First-principles data

Task: estimate the DFT-r2SCAN result for an O atom (bonded to 1 Ga and 2 Zn; 2.91 Å from the defect) at an O vacancy holding one H (charge +1; as H on metal; the missing O was bonded to 1 Ga and 3 Zn; nearest metals Ga at 1.9 Å, Zn at 2.1 Å, Zn at 2.7 Å, Ga at 2.8 Å and Zn at 3.1 Å) in amorphous ternary oxide containing gallium and zinc in a mole ratio of 1 to 1 (remark: such values missed their lab check; a learned potential made the glass).
Answer: nuclear quadrupole coupling constant C_Q of ¹⁷O 3.94 MHz and electric field gradient asymmetry parameter 0.65